trigonal Bi2STeBr2 (P3m1, trigonal) by optB88-vdW → average volume per atom 32.9 Å3/atom